| crystal | space group | system | theory | non-4f unpaired-electron count for net charge +2 | non-4f unpaired-electron count for net charge +1 |
|---|---|---|---|---|---|
| ferroelectric LiNbO3 | R3c | Er on Li's site | r²SCAN | 0.0 | 1 |